| Crystal | Symmetry | System | Theory | Result |
|---|---|---|---|---|
| β-Li2TiO3 | C2/c | -1% biaxial strain in the (100) plane | DFT (PBE) | longest distance from O to its first shell of neighbours 2.215 Å; strain normal to the (100) plane 0.694 % |
| InGaScAlO<sub>6</sub> | Cm, no. 8 | at 2.5 GPa | DFT (PBE) | longest distance from O to its first shell of neighbours 2.211 Å; change in volume -1.794 % |
| Ca<sub>2</sub>Zn<sub>3</sub>O<sub>5</sub> | Immm, no. 71 | - | DFT (PBE) | longest distance from O to its first shell of neighbours 2.121 Å |
| M'-YTaO4 | P2/c | +3% biaxial strain in the (100) plane | DFT (PBEsol) | longest distance from O to its first shell of neighbours 2.002 Å; strain normal to the (100) plane -2.016 % |
| TiWO<sub>5</sub> | Amm2, no. 38 | (001) plane strained biaxially by -1.2% | DFT (PBEsol) | longest distance from O to its first shell of neighbours 2.025 Å; strain normal to the (001) plane 0.882 % |
| SnWO<sub>5</sub> | Pmm2, no. 25 | - | DFT (r2SCAN) | longest distance from O to its first shell of neighbours 2.144 Å |
| monoclinic zirconium oxide | - | at 8 GPa | DFT (PBEsol) | longest distance from O to its first shell of neighbours 2.190 Å; change in volume -5.271 % |
| Sn<sub>2</sub>SiGeO<sub>8</sub> | Immm, no. 71 | - | DFT (PBEsol) | longest distance from O to its first shell of neighbours 2.081 Å |